compound  system  method  mean length of its Cl-Ti bonds to the surface (before the kick) [Å]  Bader charge of the kicked Cl (before the kick) [e]  mean Bader charge of the Ti bonded to it (before the kick) [e]
initially bare TiN(111), ending in Ti, then modified (N replaced by 3 Cl: 1.1 per nm²)  recoil ejection of Cl from the surface, outermost surface Cl, 3-fold coordinated to Ti, kicked straight out along the normal, lateral cell area 0.93 nm², 0 K  r²SCAN  2.51  -0.73  1.21